DFT results

Formula, Space group, System, Theory, Remark, Rigid ΔW_sep per Sb atom (doped minus pure crystal) [eV], Maximum traction under rigid separation (estimated at the r2SCAN peak-traction opening) [GPa], "Relative change in peak traction compared with the pure crystal, estimated at the r2SCAN peak opening [%]"
cubic copper, Fm-3m, "cleavage along a (111) plane doped with Sb at Cu sites, antimony sheet concentration 4.52/nm², equivalent to 1 in every 4 primitive planar cells, neutral supercell, split at an interlayer distance of 2.06 Å", r2SCAN+rVV10 on r2SCAN geometries, not checked against measurements, -1.56, 16.8, -30.3